Simulation summary

α-cristobalite SiO2(101) with 4.9 single silanols per nm², reaction Ge-O-H* + SiMe3(NMe2) → Ge-O-SiMe3* + HNMe2 (next cycle's ligand exchange; following O-H* + GeCl4 → O-GeCl3* + HCl and then O-GeCl3* + H2O → O-GeCl2(OH)* + HCl and then O-GeCl2(OH)* + H2O → O-GeCl(OH)2* + HCl and then O-GeCl(OH)2* + H2O → O-Ge(OH)3* + HCl; the grafted Ge is bonded to one O of the surface), 1.63 nm² cell by HSE06-D3(BJ)//r2SCAN+rVV10 with a ωB97M-V cluster correction (remark: not checked against measurements) -> adsorption energy before reaction (negative if bound) -0.99 eV, reaction energy (from the separated reactants to the separated products) -1.04 eV, reaction energy (from the separated reactants to the adsorbed products, before desorption) -1.36 eV, desorption energy of the gaseous product 0.32 eV
H-terminated Si(100)-(2×1) with one H per dimer atom, reaction Si-H* + Ti(C5Me5)(OMe)3 → Si-Ti(C5Me5)(OMe)2* + MeOH (ligand exchange on a hydrogen-ended surface), in-plane supercell area of 1.18 nm² by HSE06-D3(BJ)//r2SCAN+rVV10 with a ωB97M-V cluster correction (remark: not checked against measurements) -> adsorption energy before reaction (negative if bound) -0.86 eV, reaction energy (from the separated reactants to the separated products) 0.45 eV, reaction energy (from the separated reactants to the adsorbed products, before desorption) 0.34 eV, desorption energy of the gaseous product 0.11 eV